Calculated properties

Q: What does r2SCAN meta-GGA give for Sr2BaCaMg2P2As2 in Cm?
A: The mean interatomic distance between calcium and its 9 nearest neighbouring atoms is 3.230 Å and the mean interatomic distance between barium and its 9 nearest neighbouring atoms is 3.364 Å.